DFT results

GGA-PBEsol gives CuPt4Ni3 in I4/mmm a magnetic moment of 0.39 μB per atom. revTPSS gives tetragonal Cu2GaVS4 in I-4, tetragonal a magnetic moment of 0.25 μB per atom. HSE12 predicts that orthorhombic CrFBr2 in Immm, orthorhombic has a magnetic moment of 0.75 μB per atom. SOGGA gives tetragonal Mn3Fe3Co2Ni2 in P4mm, tetragonal (-0.75% (001) biaxial strain) (remark: doubtful) a magnetic moment of 0.78 μB per atom. HSE gives tetragonal Na3MoO4 in I-42m, tetragonal (in the unit cell of Na3CrO4) a magnetic moment of 0.12 μB per atom. r²SCAN predicts that tetragonal Sr3V2Se7 in I4/mmm, tetragonal (at a pressure of 4.5 GPa) has a magnetic moment of 0.19 μB per atom. r²SCAN gives orthorhombic CeGa in Cmcm, orthorhombic (remark: doubtful: the cell isn't fully relaxed) a magnetic moment of 0.60 μB per atom. MVS predicts that triclinic C10H24Cu2N4O8 in P-1, triclinic (at a pressure of 8 GPa) (remark: not the ground state) has a magnetic moment of 0.00 μB per atom. r²SCAN predicts that Ni5Pd in P4/mmm has a magnetic moment of 0.66 μB per atom. optPBE-vdW predicts that tetragonal MnFe3Al4 in P4/mmm, tetragonal has a magnetic moment of 0.47 μB per atom. B3LYP gives trigonal InMnGaF6 in P312, trigonal a magnetic moment of 0.56 μB per atom. GGA-PBEsol gives tetragonal ordered Hf0.5Zr0.5IrCoTl in P-4m2, tetragonal a magnetic moment of 0.26 μB per atom.